Simulation summary

compound & system & method & remark & net areal density of Cu atoms added per cycle at 100 °C [atoms/nm²] & net areal density of Cu atoms added per cycle at 200 °C [atoms/nm²] & net areal density of Cu atoms added per cycle at 300 °C [atoms/nm²] \\
\hline
thermal ALD of Cu on Cu(111) from [CuI]3, then (CH3)2NNH2 & doses: 10 Pa for 2 s then 100 Pa for 10 s, with 5 s purges & a mean-field microkinetic model on r²SCAN+rVV10//rev-vdW-DF2 (worse than guessing on published processes) & this model missed its lab check; growth may be false or begin too cold, as the functionals may put it too far downhill; no growth of Cu & 0.00 & 0.00 & 0.00 \\